Calculated properties

With PBEsol on HSE06 geometries, we obtain for the vacancy-H pair (V_Si–H_i) in 3C-carborundum (F-43m) (3C polytype, charge -1, spin 1, about C3v symmetry, nucleus: C with 3 Si at 1.83 Å, with the most spin, mean of 3 alike) a ¹³C isotropic hyperfine parameter a_iso of 48.0 MHz, a dipolar part of the ¹³C hyperfine interaction, (A∥ − A_iso)/2 of 20.3 MHz and a Voronoi atomic spin population ρ of 0.467 electrons.

Calculations on a substitutional Ti dopant (Ti_C) in carbon (C) (Fd-3m) (charge -1, spin 1/2, about D2d symmetry, nucleus: C with 3 C at 1.49 Å and 1 Ti at 1.85 Å, 1.85 Å from the atom with the most spin, mean of 4 alike) with PBEsol on HSE06 geometries yield a ¹³C isotropic hyperfine parameter a_iso of -8.91 MHz, a dipolar part of the ¹³C hyperfine interaction, (A∥ − A_iso)/2 of 0.68 MHz and a Voronoi atomic spin population ρ of 0.017 electrons.